{"compound": "rhombohedral Cs3TlF4", "space_group": "R3m", "system": "+1% biaxial strain parallel to (0001)", "method": "HSE06", "lowest optical phonon at the zone centre (negative if imaginary) [cm⁻¹]": 37.18}
{"compound": "orthorhombic NbW2", "space_group": "Cmme", "method": "r2SCAN", "phonon-limited resistivity at 300 K [μΩ cm]": 7.9}
{"compound": "trigonal BaBi2O6", "space_group": "P-31m", "method": "r²SCAN+D3(BJ)", "remark": "doubtful: it includes the strain energy of another functional's geometry", "formation energy [eV per atom]": -1.56}
{"compound": "hexagonal Ti2Si", "space_group": "P-62m", "method": "optB86b-vdW", "density of states within about 0.2 eV of the Fermi level [states/eV per atom]": 0.602}